Calculated properties

According to PBEsol on HSE06 geometries, Ca on Al's site in alpha-Al2O3 in R-3c (charge +2, spin 3/2, about C3 symmetry, nucleus: Al with 6 O at 1.80 to 2.04 Å, 2.0 Å from the atom with the most spin, mean of 3 alike) (remark: the ground state is unsure) has an aluminum-27 nuclear quadrupole coupling eQV_zz/h of 5.12 MHz and a spin-up minus spin-down electron count in the atom's Voronoi cell of -0.004 electrons.